Simulation summary

When layered perovskite Li2SrTa2O7 (Cmcm, no. 63) is calculated with r²SCAN, the rms vibrational amplitude of Ta in the a direction at 298 K is 0.062 Å, the root-mean-square displacement of tantalum atoms along b at 298 K is 0.054 Å, the √⟨u_c²⟩ of Ta at 298 K is 0.054 Å, the rms vibrational amplitude of O in the a direction at 298 K is 0.091 Å, the root-mean-square displacement of oxygen atoms along b at 298 K is 0.084 Å and the √⟨u_c²⟩ of O at 298 K is 0.086 Å.
When orthorhombic BaY2GeN4 (Cmcm, no. 63) is calculated with r²SCAN, the rms vibrational amplitude of Ba in the a direction at 298 K is 0.073 Å, the root-mean-square displacement of barium atoms along b at 298 K is 0.074 Å, the √⟨u_c²⟩ of Ba at 298 K is 0.099 Å, the rms vibrational amplitude of Y in the a direction at 298 K is 0.059 Å, the root-mean-square displacement of yttrium atoms along b at 298 K is 0.062 Å and the √⟨u_c²⟩ of Y at 298 K is 0.063 Å.
When orthorhombic lithium tetrahydroxyborate (LiB(OH)4) (Pbca, no. 61) is calculated with r²SCAN, the rms vibrational amplitude of Li in the a direction at 298 K is 0.123 Å, the root-mean-square displacement of lithium atoms along b at 298 K is 0.119 Å, the √⟨u_c²⟩ of Li at 298 K is 0.113 Å, the rms vibrational amplitude of H in the a direction at 298 K is 0.148 Å, the root-mean-square displacement of hydrogen atoms along b at 298 K is 0.164 Å and the √⟨u_c²⟩ of H at 298 K is 0.159 Å.
We ran r²SCAN+rVV10 on monoclinic CuZrF6·4H2O (P2_1/c, no. 14) and found that its rms vibrational amplitude of Cu in the a direction at 298 K is 0.125 Å, its root-mean-square displacement of copper atoms along b at 298 K is 0.113 Å, its √⟨u_c²⟩ of Cu at 298 K is 0.109 Å, its rms vibrational amplitude of Zr in the a direction at 298 K is 0.121 Å, its root-mean-square displacement of zirconium atoms along b at 298 K is 0.102 Å and its √⟨u_c²⟩ of Zr at 298 K is 0.100 Å.
When orthorhombic ErCuS2 (Pnma, no. 62) is calculated with r²SCAN, the rms vibrational amplitude of Er in the a direction at 298 K is 0.088 Å, the root-mean-square displacement of erbium atoms along b at 298 K is 0.082 Å, the √⟨u_c²⟩ of Er at 298 K is 0.093 Å, the rms vibrational amplitude of Cu in the a direction at 298 K is 0.132 Å, the root-mean-square displacement of copper atoms along b at 298 K is 0.138 Å and the √⟨u_c²⟩ of Cu at 298 K is 0.117 Å.
When tetragonal SrCuF4 (I4/mcm, no. 140) is calculated with r²SCAN, the √⟨u_c²⟩ of Sr at 298 K is 0.094 Å, the rms vibrational amplitude of strontium in a direction perpendicular to c at 298 K is 0.088 Å, the √⟨u_c²⟩ of Cu at 298 K is 0.084 Å, the rms vibrational amplitude of copper in a direction perpendicular to c at 298 K is 0.101 Å, the √⟨u_c²⟩ of F at 298 K is 0.129 Å and the rms vibrational amplitude of fluorine in a direction perpendicular to c at 298 K is 0.125 Å.
We ran r²SCAN on orthorhombic KGd2CuS4 (Cmcm, no. 63) and found that its rms vibrational amplitude of K in the a direction at 298 K is 0.116 Å, its root-mean-square displacement of potassium atoms along b at 298 K is 0.117 Å, its √⟨u_c²⟩ of K at 298 K is 0.165 Å, its rms vibrational amplitude of Gd in the a direction at 298 K is 0.078 Å, its root-mean-square displacement of gadolinium atoms along b at 298 K is 0.088 Å and its √⟨u_c²⟩ of Gd at 298 K is 0.086 Å.
When monoclinic Y2Cr2C3 (C2/m, no. 12) is calculated with r²SCAN, the rms vibrational amplitude of C in the a direction at 298 K is 0.088 Å, the root-mean-square displacement of carbon atoms along b at 298 K is 0.073 Å and the √⟨u_c²⟩ of C at 298 K is 0.074 Å.
When Co3InSnS2 (R-3m) is calculated with r²SCAN, the √⟨u_c²⟩ of S at 298 K is 0.066 Å and the rms vibrational amplitude of sulfur in a direction perpendicular to c at 298 K is 0.075 Å.
We ran r²SCAN on Ba2Cu(PO4)2 (C2/m) and found that its rms vibrational amplitude of P in the a direction at 298 K is 0.080 Å, its root-mean-square displacement of phosphorus atoms along b at 298 K is 0.083 Å, its √⟨u_c²⟩ of P at 298 K is 0.090 Å, its rms vibrational amplitude of O in the a direction at 298 K is 0.099 Å, its root-mean-square displacement of oxygen atoms along b at 298 K is 0.114 Å and its √⟨u_c²⟩ of O at 298 K is 0.116 Å.
We ran r²SCAN on tetragonal Ag6SiO4(SO4) (I4_1/amd, no. 141) and found that its √⟨u_c²⟩ of Ag at 298 K is 0.112 Å, its rms vibrational amplitude of silver in a direction perpendicular to c at 298 K is 0.114 Å, its √⟨u_c²⟩ of Si at 298 K is 0.085 Å, its rms vibrational amplitude of silicon in a direction perpendicular to c at 298 K is 0.085 Å, its √⟨u_c²⟩ of S at 298 K is 0.095 Å and its rms vibrational amplitude of sulfur in a direction perpendicular to c at 298 K is 0.090 Å.
When trigonal LiCaNiF6 (P-31c, no. 163) is calculated with r²SCAN+U, the √⟨u_c²⟩ of F at 298 K is 0.122 Å and the rms vibrational amplitude of fluorine in a direction perpendicular to c at 298 K is 0.113 Å.